N12 run on InAlSbAs [P3m1], (11-20) surface, 13.0 Å film finished: IP = 4.59 eV
HSE06 run on Si5 Sn2(100) surface [C2/m], H-terminated 16.4 Å slab finished: IP = 4.71 eV
GAM run on Ag2 As1 Au2 F1(010) surface [Fdd2], film thickness 3.6 Å finished: IP = 4.84 eV
r²SCAN run on Al1 As1 Ga1 N1(100) surface [Pmn21], film thickness 3.5 Å finished: IP = 5.74 eV
HSE06 run on SrB2C2 [P4/mbm], (100) surface, 13.5 Å film finished: IP = 4.33 eV
HSE06 run on cadmium telluride(110) surface [Pnma], film thickness 7.9 Å finished: IP = 5.67 eV [experiment: CdTe (F-43m): ionisation energy 5.78 eV ((110) face, photothreshold)]
mTASK run on Br4 Cl2 Te1 Tl2(001) surface [C2/m], film thickness 12.1 Å finished: IP = 6.42 eV
HSE06 run on Pb5 S3 Se1 Te1(100) surface [Imm2], film thickness 8.5 Å finished: IP = 4.45 eV
PBEsol run on ordered Ga0.6Al0.4Sb(100) surface [C2], film thickness 4.8 Å finished: IP = 4.47 eV
HSE12 run on Ba1 Pt1 Te1(11-20) surface [P63/mmc], film thickness 9.2 Å finished: IP = 3.39 eV
HSE12s run on scheelite-type cesium pertechnetate(001) surface, film thickness 13.9 Å finished: IP = 8.80 eV
r²SCAN run on B1 K3 P2(110) surface [C2/c], film thickness 18.5 Å finished: IP = 2.95 eV
vdW-DF3-opt1 run on SrCa8Bi6 [R-3], (10-11) surface, 14.8 Å film finished: IP = 3.57 eV
r²SCAN run on F6 Mn2 Sr1(10-11) surface [P-31m], film thickness 10.5 Å finished: IP = 4.96 eV
HSE06+D3 run on mercuric bromide [P-3m1], isolated sheet, number of layers: 3 finished: IP = 7.73 eV
vdW-DF-C09 run on Bi1 Cs1 Sn1(11-20) surface [P63mc], film thickness 9.2 Å finished: IP = 3.23 eV